formula & space group & case & theory & remark & result \\
\hline
adsorbate-free Cu (111) facet & - & Al atom (bonded to 2 C, and to 3 Cu of the surface) of intact adsorbed AlHMe2, surface coverage 1.14 nm⁻² & r²SCAN ΔSCF on r²SCAN+rVV10 geometries & not checked against measurements & core-level Al 2p3/2 binding-energy shift (relative to Al bonded to H and 2 C in gaseous AlHMe2, after adding the adsorbate-free surface's work function) -2.72 eV; initial-state part of the Al 2p3/2 shift (relative to Al bonded to H and 2 C in gaseous AlHMe2, after adding the adsorbate-free surface's work function) 0.49 eV; final-state (screening) part of the Al 2p3/2 shift (relative to Al bonded to H and 2 C in gaseous AlHMe2, after adding the adsorbate-free surface's work function) -3.21 eV \\
gas-phase dissociation OEt → C2H5 + O & - & parent molecule: ethoxyl radical & PBE0-D3(BJ)//ωB97X-D3(BJ) & not checked against measurements; a structure keeps a stray imaginary mode & bond dissociation energy D_0 3.99 eV \\
CH3C(O)NCH(ads) → CH3C(O)N(ads) + CH(ads) on Ni(111) & - & - & optB88-vdW//rev-vdW-DF2 & not checked against measurements & reaction energy with each species adsorbed separately -0.43 eV \\
gas-phase dissociative electron attachment e⁻ + GaH3(OMe2) → GaH2(OMe2) + H⁻ & - & - & ωB97M-V//ωB97X-D3(BJ) & not checked against measurements & thermodynamic threshold energy at 0 K 2.76 eV \\
F-substituted α-quartz SiO2(0001) (0.7 O nm⁻² removed from the clean siloxane surface, 2 F added per O removed) & - & lateral cell area of 1.44 nm² & HSE06//r²SCAN+rVV10 & - & highest occupied state of the slab's upper half relative to the vacuum level -9.91 eV; CBM of the slab's upper half vs. vacuum -1.44 eV \\
Fe (single atom) / free-standing pristine 1L GaSe & - & - & r²SCAN+rVV10 & not checked against measurements; a trap on the path costs more to leave & through-sheet diffusion barrier from where the atom lands 0.05 eV \\
β phase of the clean GaAs(001)-c(4×4) surface & - & reaction Zn(CH3)2(g) → ZnCH3* + CH3* (dissociative adsorption) at the two atoms of one dimer (bare As and bare As), dimer at the centre of its block, simulation cell of 1.28 nm² & r²SCAN+rVV10 & not checked against measurements & precursor-state adsorption energy before reaction (negative = bound) -0.51 eV \\
clean Si(001)-2×1 with −1.5% in-plane biaxial strain & - & reaction Si2H6(g) → SiH3* + SiH3* (dissociative adsorption; the two halves go to facing atoms of two dimer rows) at whichever two nearby dimer atoms give the lowest path (bare Si and bare Si), 2.29 nm² slab cell & HSE06-D3(BJ)//r²SCAN+rVV10 & not checked against measurements; a state with two lone dangling bonds may have a lower, spin-polarized form & product energy referenced to the separated reactants -2.28 eV \\
4H-carborundum & - & substitutional Sc on the C site (Sc_C), substitutional site 2b, coordination number 4 with Si ligands, mean bond length at the site 1.88 Å & G0W0@r²SCAN + r²SCAN relaxation energies & less sure for a partly filled d or f shell; the host's gap may be too narrow; not converged with the cell's size; not checked against measurements & (+2/+1) thermodynamic transition level above the valence band edge 1.14 eV \\
Hf(MeCp)2Me(OMe) adsorbed on bare W(110) & - & molecularly adsorbed at 0.67 per nm² & r²SCAN+rVV10 & this method missed its lab check; partly dissociated, with a bond stretched by over 18%; at best metastable, as a reacted form is lower in r2SCAN+rVV10 & adsorption energy, defined as E(adsorbate/surface) − E(surface) − E(free adsorbate) -2.54 eV \\
reaction Ru(acac)2(CO)2* → Ru(acac)(CO)2* + acac* on Ru(0001) precovered with 1.9 acac per nm² & - & 1.59 nm² cell, acac: acetylacetonate & harmonic transition-state theory on optB88-vdW//rev-vdW-DF2 & the same calculation in rev-vdW-DF2 missed its lab check on clean surfaces' barriers; a lower path may have been missed; any barrier to entering the layer is left out; DFT didn't follow the whole path; may be too fast, as any rise to the separated fragments isn't counted & log₁₀ of the reaction probability per gas-surface collision at 300 °C, without blocking by the layer 0.0 \\
Ti(CH3NCH2)(N(CH3)2) adsorbed on Si/Ti-terminated C54-TiSi2(131) (axes a < b < c) & - & - & optB88-vdW//rev-vdW-DF2 & the same calculation in rev-vdW-DF2 missed its lab check & formation energy ΔE_f with respect to solid titanium and gaseous CH4, NH3 and H2 0.08 eV \\
reactant complex of the gas-phase reaction Al(CH3CH(CH3)O)(CH3)2 + Si(OH)(NH2)3 → Al(OSi(NH2)3)(CH3)2 + CH3CH(CH3)OH & - & singlet; second reactant: a molecular model of a silanol on nitride; surface modeled: silicon nitride & ωB97M-V//ωB97X-D3(BJ) & not checked against measurements & H_rel (298 K, separated reactants as zero) -129.8 kJ mol⁻¹ \\
CH3O(ads) → CH3(ads) + O(ads) on the Mo(111) surface & - & - & r²SCAN+rVV10//rev-vdW-DF2 & the same calculation in rev-vdW-DF2 missed its lab check & E_a from the adsorbed reactant 1.37 eV \\
bond scission in a free Ru(CO)2(NH3) molecule to form Ru(CO)(NH3) and CO & - & - & r²SCAN-D4//ωB97X-D3(BJ) & not checked against measurements & bond dissociation energy D_0 2.27 eV \\
hydrogenated a-Si containing 10 atomic percent hydrogen (represented by H12Si108) & - & reaction Si-Si + H2 → Si-H + H-Si of one molecule with one Si-Si bond, at one reaction site screened for a low transition-state energy, with a 2.37 Å bond, first shell of attacked Si: 4 Si, of leaving Si: 4 Si at 84°, 121° and 131° from that bond & r²SCAN+rVV10 & this method missed its lab check on reaction energies; a learned potential made the glass; some cells of the glass have a lower form & net reaction energy E_rxn (reference: molecule in vacuum and empty glass matrix, negative values favorable) 0.23 eV \\
isolated slab with 6 metal-atom layers built from bulk ferroelectric Pca21 Hf0.5Zr0.5O2 in the (100) orientation & - & polar axis along c, alternating Hf and Zr planes, clean surfaces & r²SCAN+rVV10 & not checked against measurements & ratio of mid-film to bulk polar displacement along the bulk polar direction 83 %; mid-film cation–anion polar displacement (in-plane magnitude) 0.240 Å; relative cation–anion displacement at the centre of the film (positive for cations shifted towards the positive surface) 0.006 Å \\
rhombohedral lanthanum aluminium oxide & - & N interstitial migration, path: the lowest for long-range travel, charge -1 & r2SCAN & not checked against measurements & diffusion energy barrier 1.18 eV \\
the gas-phase dissociative electron attachment e⁻ + SiFBr2 → SiBr2⁻ + F & - & - & PBE0-D3(BJ)//ωB97X-D3(BJ) & not checked against measurements & thermodynamic threshold energy at 0 K 3.08 eV \\
gas-phase ion-pair formation e⁻ + GaMe(tBu) → GaMe⁺ + tBu⁻ + e⁻ & - & - & ωB97M-V//ωB97X-D3(BJ) & not checked against measurements & thermodynamic threshold energy at 0 K 8.85 eV \\
asymmetric (1 -2 0)/(-1 -4 2) GB with 67° misorientation in MnP-type RhSi & - & - & PBEsol + Landauer transport & the same calculation in r2SCAN missed its lab check on pure metals' clean boundaries & specific resistance (resistance × area) 4.68 fΩ m²; mean reflection coefficient for electrons arriving from the (1 -2 0) grain 62.3 %; mean reflection coefficient for electrons arriving from the (-1 -4 2) grain 63.4 %; G/A (Landauer) 0.1344 ×10¹⁵ S/m² \\
bare AlN(10-10) surface & - & surface Al atom (bonded to 3 N, and to C of the adsorbate; 0.1 Å above the adsorbate-free surface's top heavy atom) beside reacted AlMe3 (split into C2H6Al (on Al and N) and CH3 (on Al)), surface coverage 1.08 nm⁻² & r²SCAN ΔSCF on r²SCAN+rVV10 geometries & its lab check passed, but had no case like this; its calibration, in a metal, may not carry over; other products may be lower & Al 2p3/2 binding energy (referenced to the vacuum level of the adsorbate-free surface, calibrated to one measured line) 77.45 eV \\
amorphous InGaZnO_x (In/Ga/Zn molar ratio 2/1/2) & - & O atom (bonded to 1 In, 1 Ga and 1 Zn; to 2 In and 1 Ga without the defect; 2.38 Å from the defect) at an O vacancy (charge +2; the missing O was bonded to 3 In and 1 Zn; nearest metals In at 2.1 Å, Zn at 2.1 Å, In at 2.3 Å, In at 2.7 Å and In at 3.3 Å) & HSE06 on r²SCAN geometries & such values missed their lab check; a learned potential made the glass; the sign means little, as η is near 1 & ¹⁷O quadrupolar coupling constant C_Q 4.79 MHz \\
titanium(III) nitride (TiN) & Fm-3m, cubic & fully relaxed (001)[110] shear deformation & r2SCAN & - & interatomic distance of the most elongated Ti-N neighbor pair at 17.5% applied shear strain 2.173 Å; interatomic distance of the most elongated Ti-N neighbor pair at 21% applied shear strain 2.203 Å; interatomic distance of the most elongated Ti-N neighbor pair at 24.5% applied shear strain 2.242 Å; interatomic distance of the most elongated Ti-N neighbor pair at 28% applied shear strain 2.291 Å; interatomic distance of the most elongated Ti-N neighbor pair at 31.5% applied shear strain 2.350 Å \\